DFT results

Task: estimate the HSE06 result for an oxygen divacancy (Vac_O–Vac_O) in ferroelectric orthorhombic HfO2 (charge +1, spin 1/2, on the O site with 3 Hf at a mean 2.10 Å and the O site with 4 Hf at a mean 2.18 Å, about C1 symmetry, nucleus: Hf with 5 O at 2.01 to 2.20 Å, 3.92 Å from the atom with the most spin) (remark: hardly checked against measurements for such a metal; the electron may be partly the host's own; the orbital term is left out, and may be large; the isotropic part lacks core polarization).
Answer: ¹⁷⁷Hf isotropic hyperfine parameter a_iso -31.9 MHz and axial hyperfine constant b of hafnium-177 with A∥ = a + 2b 6.78 MHz